Simulation summary

HSE06-D3(BJ)//r2SCAN+rVV10 with a ωB97M-V cluster correction predicts that the reaction Ge-O-H* + SiMe3(NMe2) → Ge-O-SiMe3* + HNMe2 (next cycle's ligand exchange; following O-H* + GeCl4 → O-GeCl3* + HCl and then O-GeCl3* + H2O → O-GeCl2(OH)* + HCl and then O-GeCl2(OH)* + H2O → O-GeCl(OH)2* + HCl and then O-GeCl(OH)2* + H2O → O-Ge(OH)3* + HCl; the grafted Ge is bonded to one O of the surface) on OH-terminated α-cristobalite SiO2(101) with 4.9 OH nm⁻² as single silanols (in-plane supercell area of 1.63 nm²) (remark: r2SCAN+rVV10 missed its lab check on barriers) has an activation energy from the adsorbed state of 0.62 eV, an E(TS) − E(separated reactants) of -0.38 eV and a reverse energy barrier from the product state before desorption of 0.99 eV.